DFT results

formula & space group & system & method & remark & result \\
\hline
GaN & - & F interstitial next to P incorporated on the N sublattice & DFT-r2SCAN & - & metastable trap level E_t − E_v (2+/3+) 0.51 eV; metastable trap level E_t − E_v (+/2+) 0.18 eV; metastable trap level E_t − E_v (0/+) 1.03 eV; metastable trap level E_t − E_v (-/0) 0.73 eV \\
baddeleyite-type HfO2 & - & Y incorporated on the Hf sublattice next to In incorporated on the Hf sublattice & DFT-r2SCAN & - & metastable trap level E_t − E_v (2-/-) 0.24 eV \\
3C-SiC & No. 216 & H interstitial next to P incorporated on the Si sublattice & DFT-HSE06 & - & metastable trap level E_t − E_v (+/2+) 1.84 eV; metastable trap depth E_c − E_t (+/2+) 0.38 eV; metastable trap level E_t − E_v (0/+) 0.86 eV; metastable trap depth E_c − E_t (0/+) 1.37 eV \\
ZrSiO4 & I41/amd & P on Si's site next to Y on Zr's site & DFT-HSE06 & - & metastable trap level E_t − E_v (-/0) 6.19 eV; metastable trap depth E_c − E_t (-/0) 0.26 eV; metastable trap level E_t − E_v (2-/-) 5.51 eV; metastable trap depth E_c − E_t (2-/-) 0.95 eV \\
monoclinic ZrO2 & P21/c & Cl on O's site next to a vacancy of Zr & DFT-HSE06 & Cl_O–v_Zr(+1) can rearrange into a lower defect; the host may rearrange around Cl_O–v_Zr(+1); Cl_O–v_Zr(0) can rearrange into a lower defect; the host may rearrange around Cl_O–v_Zr(0); Cl_O–v_Zr can rearrange into a lower defect & metastable trap level E_t − E_v (0/+) 1.51 eV; metastable trap depth E_c − E_t (0/+) 3.70 eV \\
hexagonal La2O3 & - & O interstitial next to Y incorporated on the La sublattice & DFT-r2SCAN & - & metastable trap level E_t − E_v (+/2+) 0.45 eV; metastable trap level E_t − E_v (0/+) 0.06 eV; metastable trap level E_t − E_v (-/0) 1.97 eV; metastable trap level E_t − E_v (2-/-) 0.98 eV \\
α-Al2O3 & - & Cu interstitial next to Ca incorporated on the Al sublattice & DFT-HSE06 & - & metastable trap level E_t − E_v (-/0) 7.84 eV; metastable trap depth E_c − E_t (-/0) 0.26 eV \\
bixbyite In2O3 & - & In vacancy next to N incorporated on the O sublattice & DFT-HSE06 & - & metastable trap level E_t − E_v (3+/4+) 1.78 eV; metastable trap depth E_c − E_t (3+/4+) 0.82 eV; metastable trap level E_t − E_v (2+/3+) 0.26 eV; metastable trap depth E_c − E_t (2+/3+) 2.35 eV; metastable trap level E_t − E_v (+/2+) 2.41 eV; metastable trap depth E_c − E_t (+/2+) 0.19 eV \\
zinc-blende ZnS & F-43m & Na on Zn's site next to a vacancy of Zn & DFT-HSE06 & Na_Zn–v_Zn can rearrange into a lower defect & metastable trap level E_t − E_v (2-/-) 1.89 eV; metastable trap depth E_c − E_t (2-/-) 1.49 eV; metastable trap level E_t − E_v (3-/2-) 1.83 eV; metastable trap depth E_c − E_t (3-/2-) 1.54 eV \\
β-Ga2O3 & C2/m & Mg on Ga's site next to interstitial Ga & DFT-r2SCAN & - & metastable trap level E_t − E_v (0/+) 2.97 eV \\
ZnO & - & Zn vacancy next to Na incorporated on the Zn sublattice & DFT-HSE06 & the host may rearrange around Na_Zn–v_Zn(0) & metastable trap level E_t − E_v (-/0) 1.23 eV; metastable trap depth E_c − E_t (-/0) 1.30 eV \\
rutile GeO2 & No. 136 & H interstitial next to N incorporated on the O sublattice & DFT-r2SCAN & N_O–H_i(+4) may not be converged & metastable trap level E_t − E_v (4+/5+) -0.86 eV; metastable trap level E_t − E_v (3+/4+) -0.65 eV \\
ordered Hf0.5Zr0.5O2 & No. 7 & oxygen–hafnium divacancy, an ordered alloy & DFT-r2SCAN & v_Hf–v_O(-4) may not be converged & metastable trap level E_t − E_v (5-/4-) 4.76 eV \\
anatase TiO2 & - & H interstitial next to a Ti vacancy & DFT-HSE06 & the host may rearrange around v_Ti–H_i(+1); the host may rearrange around v_Ti–H_i(0) & metastable trap level E_t − E_v (0/+) 1.95 eV; metastable trap depth E_c − E_t (0/+) 1.69 eV \\
CuAu-type In0.5Ga0.5As & - & C incorporated on the As sublattice next to C incorporated on the As sublattice, an ordered alloy & DFT-r2SCAN & - & metastable trap level E_t − E_v (+/2+) 0.31 eV \\
ZnTe & - & Te vacancy next to Cl incorporated on the Te sublattice & DFT-r2SCAN & - & metastable trap level E_t − E_v (2+/3+) 0.73 eV \\
alpha-SnO & No. 129 & N incorporated on the O sublattice next to Ga incorporated on the Sn sublattice & DFT-r2SCAN & - & metastable trap level E_t − E_v (-/0) 0.33 eV; metastable trap level E_t − E_v (2-/-) 0.45 eV \\
InGaZnO4 & No. 10 & H interstitial next to an In vacancy, an ordered alloy & DFT-HSE06 & the host may rearrange around v_In–H_i(0) & metastable trap level E_t − E_v (-/0) 0.75 eV; metastable trap depth E_c − E_t (-/0) 2.23 eV \\
beta-Si3N4 & - & N vacancy next to C incorporated on the Si sublattice & DFT-r2SCAN & C_Si–v_N can rearrange into a lower defect & metastable trap level E_t − E_v (2+/3+) 0.46 eV; metastable trap level E_t − E_v (+/2+) -0.18 eV \\
α-quartz SiO2 & - & N incorporated on the O sublattice next to C incorporated on the O sublattice & DFT-r2SCAN & - & metastable trap level E_t − E_v (+/2+) -0.41 eV \\
Cu2O & Pn-3m & Mg on Cu's site next to Mg on Cu's site & DFT-HSE06 & the host may rearrange around Mg_Cu–Mg_Cu(0) & metastable trap level E_t − E_v (0/+) 0.66 eV; metastable trap depth E_c − E_t (0/+) 1.37 eV \\
bixbyite Y2O3 & - & H interstitial next to Si incorporated on the Y sublattice & DFT-HSE06 & Si_Y–H_i(-2) has rearranged away from the named sites & metastable trap level E_t − E_v (2-/-) 4.53 eV; metastable trap depth E_c − E_t (2-/-) 1.13 eV \\
AlN & - & N interstitial next to Ge incorporated on the Al sublattice & DFT-HSE06 & - & metastable trap level E_t − E_v (-/0) 4.85 eV; metastable trap depth E_c − E_t (-/0) 0.75 eV; metastable trap level E_t − E_v (2-/-) 4.21 eV; metastable trap depth E_c − E_t (2-/-) 1.39 eV \\
HfSiO4 & No. 141 & P incorporated on the Si sublattice next to Al incorporated on the Si sublattice & DFT-r2SCAN & Al_Si–P_Si(-2) has rearranged away from the named sites & metastable trap level E_t − E_v (2-/-) 4.23 eV \\